Simulation summary

optB88-vdW predicts that Ta substituting for Ti (site 1 of 2) in Ti (C2/m) (1 in 36) (remark: doubtful: it includes the strain energy of another functional's geometry) has a substitution energy of 0.22 eV. DFT-HSE06 predicts that a C atom occupying a Ga lattice site (C(Ga)) (site 2 of 2) in beta-gallium(III) selenide (#9) (1/12 substitution) has a substitution energy of 5.29 eV. r2SCAN+rVV10 predicts that Se substituting for S in RaS2 (C2/c) (1 in 16) (remark: doubtful: it includes the strain energy of another functional's geometry) has a substitution energy of 0.26 eV. PET-MAD-S 1.6+D3(BJ) (machine-learned potential) predicts that an I atom occupying a S lattice site (I(S)) (site 1 of 2) in monoclinic Zn5S2SeTe2 (#8) (1/6 substitution) has a substitution energy of 1.28 eV. DFT-HSE06 predicts that a Li atom occupying a Zn lattice site (Li(Zn)) in tetragonal Y2Co2Zn intermetallic (#127) (1/6 substitution) (remark: doubtful: it relaxed to a cell whose proportions differ from the given one's by over 8%) has a substitution energy of -9.71 eV. DFT-PBEsol gives a Pt atom occupying a Pd lattice site (Pt(Pd)) in tetragonal calcium palladium ruthenium germanide CaPdRuGe2 (#119) (1/5 substitution) a substitution energy of -0.23 eV. AM05 predicts that Cd substituting for Zn (next to 1 Ni and 2 Zn) in La2NiZn3 (Pmm2) (1 in 12) (remark: doubtful: it includes the strain energy of another functional's geometry) has a substitution energy of 0.04 eV. DFT-r2SCAN gives a Rh atom occupying a Pt lattice site (Rh(Pt)) (4-fold site) in orthorhombic lanthanum cobalt platinum germanide La2CoPt3Ge4 (#21) (1/9 substitution) (remark: doubtful) a substitution energy of 0.30 eV. DFT-PBEsol predicts that a Sn atom occupying a Sb lattice site (Sn(Sb)) (site 1 of 3) in monoclinic Al2In2PSb3 (#6) (1/12 substitution) (remark: doubtful) has a substitution energy of 0.59 eV. DFT-PBEsol predicts that Si substituting for Ga in NbPt9Ga2 (P4/mmm) (1 in 4) has a substitution energy of 0.20 eV. DFT-HSE06 gives an In atom occupying a Si lattice site (In(Si)) (site 2 of 4) in orthorhombic hafnium titanium molybdenum silicide HfTi4Mo3Si8 (#25) (1/16 substitution) (remark: doubtful: it includes the strain energy of another functional's geometry) a substitution energy of 1.22 eV. rMS-RPBEl gives a Ta atom occupying a Zn lattice site (Ta(Zn)) in cubic zinc telluride (1/16 substitution) (remark: doubtful: it includes the strain energy of another functional's geometry) a substitution energy of 3.59 eV.